r2SCAN+rVV10 predicts that (Y, Mo) co-doped rutile TiO2 with 2 Y and 1 Mo on Ti sites in 16 formula units (lowest arrangement found, stress-free, space group P1) (remark: not checked against measurements; the rutile cell is partly reconstructed; the rutile cell can't hold a distortion that may lower it) has a largest deviation of O from its ideal lattice site of 0.41 Å. r2SCAN+rVV10//rev-vdW-DF2 predicts that the reaction Mo((CH3)3CN)2* → Mo(CH3C(CH2)(CH3)N)((CH3)3CN)* + H* on Si-terminated Mo5Si3(110) (remark: the same calculation in rev-vdW-DF2 missed its lab check) has an activation energy from the adsorbed reactant of 1.62 eV. r2SCAN on r2SCAN+rVV10 geometries predicts that an O atom (in CO2; bonded to C, and to Al of the surface) of reacted CO2 (turned into CH2NO2 (with NH2 from the slab, on Al)) on AlN(0001) with 0.75 ML NH2 and 0.25 ML NH3 together capping every top Al atom (coverage 1.00 per nm²) (remark: the slab has an unscreened polarization field; other products may be lower) has an atoms-in-molecules (AIM) charge on O in the ground state of -1.42 e, a Bader atomic charge q(O) in the core-hole final state, hole charge counted of -0.80 e and a change in adsorbate Bader electron population from the ground state to the core-hole state (overestimates electron transfer) of 0.35. r2SCAN+rVV10 predicts that the polar orthorhombic Pca21 phase of Hf0.5Zr0.5O2 codoped with nitrogen on 1.56% and fluorine on 1.56% of the anion sites (stress-free, one quasi-random Hf16Zr16O62NF cell, uniform polarization reversal with oxygen crossing the cation planes, through Pbcm) (remark: not checked against measurements) has a ferroelectric switching barrier of 146.6 meV per formula unit, a ΔE(reversed − initial), same dopant site occupancy of 2.4 meV per formula unit and a c-axis spontaneous polarization, half the polarization change on switching of 66.7 μC cm⁻². PBEsol ΔSCF on r2SCAN+rVV10 geometries predicts that an O atom (in BClHO; bonded to H and B; donating an H bond to O) of the adsorbed product of the step O-BCl2* + H2O → O-BCl(OH)* + HCl (earlier: BCl3 binds at O-H and loses Cl as HCl) on amorphous InGaZnO4 surface with OH at an areal density of 6.9 nm⁻² (coverage 0.86 per nm²) (remark: its lab check passed, but had no case like this; one small patch, and a learned potential made the glass; the surface is metastable, as it has a lower form; the product may have lower forms) has an O 1s binding energy (referenced to the vacuum level of the adsorbate-free surface, calibrated to one measured line) of 536.74 eV and an O 1s binding energy shift relative to the substrate peak of 2.10 eV. DFT-r2SCAN predicts that a Ga atom (bonded to 4 O; to 5 O without the defect; 3.75 Å from the defect) at an O vacancy holding one H (charge -1; as H on metal; the missing O was bonded to 2 Ga and 1 Zn; nearest metals Ga at 1.3 Å, Ga at 1.7 Å, Zn at 2.1 Å, Ga at 3.0 Å and Ga at 3.5 Å) in amorphous In-Ga-Zn oxide (In:Ga:Zn = 1:4:1) (remark: such values missed their lab check; a learned potential made the glass; metals trap two of the electrons, and in HSE06 such forms are almost never as stable as charge +1) has a ⁷¹Ga C_Q of 20.0 MHz and an EFG tensor asymmetry of 0.85. B3LYP-D4/C-PCM gives the first intermediate in the aqueous cleavage of the Si-Si bond of SiHF2-SiH3 (a cluster model of silicon) by water (helped by NH3) (3 further explicit waters, etchant at 1 mol/L, associative path; at this point: adduct) a length of the Si–Si bond to the leaving group of 2.360 Å, a new-bond length d(Si–O) of 1.697 Å and a new bond–leaving group bond angle of 121 deg. HSE06 + transition-state theory with r2SCAN prefactors gives a-In-Ga-Zn-O (In:Ga:Zn = 1:3:6) containing an H_i defect (154-atom sample no. 2) (remark: a learned potential made the glass; the activation energy is too high, to judge by measurements) a log10 of the diffusion prefactor in cm²/s (charge +1, 100 to 400 °C) of -0.5. DFT-r2SCAN predicts that Pt on Li's site in ferroelectric LiNbO3 [R3c] (remark: this charge state isn't settled) has a platinum Bader net charge at a total defect charge of +6 of 2.06 e. CCSD(T)//ωB97X-D3(BJ) gives the gas-phase dissociation Hdmamp → (CH3)2NCH2C(CH3)2 + OH (parent molecule: 1-dimethylamino-2-methyl-2-propanol) (remark: not checked against measurements) a ΔE_diss(0 K) of 4.07 eV. ωB97M-V//r2SCAN+rVV10 gives SiH2Cl2 on the fluorinated (001) surface of monoclinic ZrO2 carrying 7.5 bridging F atoms per nm² (coverage 0.93 per nm², reacted: split into SiH2Cl (on O and Zr) and Cl (on Zr), 1 Si-Cl bond opened) (remark: not checked against measurements; other products may be lower) a reactive chemisorption energy, gas-phase reference (negative = exothermic) of -1.95 eV. RPBE on rescaled r2SCAN geometries gives a pair of substitutional molybdenum (replacing aluminum) and interstitial nitrogen atoms in Al [Fm-3m] (108-site supercell, 3.50 Å apart, sharing 2 host neighbours, N beside 4 Al) (remark: not checked against measurements; the interaction reaches far, so further shells and periodic images may matter; may not be converged with the k-mesh) a binding energy Eb (positive values indicate an attractive interaction) of -0.115 eV.